First-principles data

| formula | symmetry | case | functional | remark | result |
|---|---|---|---|---|---|
| baddeleyite (ZrO₂) | - | La replacing Zr paired with N replacing O, most stable geometry for each charge state | DFT-r2SCAN | not checked against measurements | relaxation volume in charge state 0 13.5 Å3; strain derivative of the formation energy in charge state 0 under tensile biaxial strain in the (001) plane -232 meV/%; dE_f/dε (uniaxial stress ∥ [100], tensile ε > 0, q = 0) -29 meV/% |
| bare Rh(111) slab | - | O atom (in C3NiO3; bonded to C; O-C 1.17 Å; one of 2 alike) of the adsorbed product of the step Ni(CO)4 → Ni(CO)3* + CO*, adsorbed at an areal density of 1.01/nm² | r2SCAN on r2SCAN+rVV10 geometries | the product may have lower forms | initial-state Bader charge of O (no core hole) -1.12 e; QTAIM charge of O in the presence of the core hole, including the hole's charge -0.73 e; core-hole-induced increase in the adsorbate's Bader electron count (overestimates CT) 0.89 |
| 2H-AlN | - | Ti replacing Al paired with the H interstitial, total magnetic moment 1 μB for q = +1 and 0 μB for q = 0, metastable configuration at q = +1 | DFT-HSE06 | one charge is never the lowest (negative U) | (+/0) defect level above the top of the valence band 1.28 eV; donor ionization energy (+/0) 4.32 eV |
| gas-phase formation of Al(CH₃)Cl₂ and Ti(CH₃)Cl₃ from Al(CH₃)₂Cl and TiCl₄ via ligand exchange | - | - | transition-state theory with Eckart tunneling on ωB97M-V//ωB97X-D3(BJ) | not checked against measurements; part of the path wasn't followed, so the barrier may be higher; overstated, as the saddle lies below the reactants | log10 of the bimolecular rate constant in cm³/(molecule·s) at 100 °C (high-pressure limit) -14.1; log10 of the bimolecular rate constant in cm³/(molecule·s) at 200 °C (high-pressure limit) -14.2; log10 of the bimolecular rate constant in cm³/(molecule·s) at 300 °C (high-pressure limit) -14.3; log10 of the bimolecular rate constant in cm³/(molecule·s) at 400 °C (high-pressure limit) -14.3 |
| Ru | No. 194 | complex of an interstitial O atom and a substitutional P_Ru defect, 96 atoms in the defect-free supercell | DFT-r2SCAN | not checked against measurements; only an order of magnitude, with no vibrational entropy | common logarithm of the equilibrium pair formation constant at 100 °C (pairs over the product of unbound solutes, each normalised per host atom, at infinite dilution) 19.4; common logarithm of the equilibrium pair formation constant at 400 °C (pairs over the product of unbound solutes, each normalised per host atom, at infinite dilution) 11.1 |
| gaseous SiH3(OtBu) | - | name: (tert-butoxy)silane | G0W0@ωB97X-D3(BJ)//ωB97X-D3(BJ) | not checked against measurements | binding energy of the occupied level numbered 12 from the HOMO, degenerate sets counted once 22.7 eV; binding energy of the occupied level numbered 13 from the HOMO, degenerate sets counted once 25.3 eV; binding energy of the occupied level numbered 14 from the HOMO, degenerate sets counted once 31.0 eV |
| IrO₂ | No. 136 | Cl bound to the O vacancy, Cl adjacent to 3 Ir and 5 O | DFT-r2SCAN | rough, from a coarse k-mesh | defect relaxation volume 9.8 Å3 |
| a regular Si-N bond near the interface of Si3N4 on the polar faces of Al0.25Ga0.75N | - | 1.1 Å into the amorphous Si3N4 from interface 2, the N face, (000-1), of Al0.25Ga0.75N against Si3N4, total charge 0, reaction: Si-N + H2O → Si-OH + H-N | DFT-HSE06 | one path at one site in one model; the bonds that change differ from those named; an end point may not be fully relaxed; may include a change elsewhere in the stack; more than one step, with one saddle converged; not checked against measurements | activation barrier in the forward direction 1.85 eV |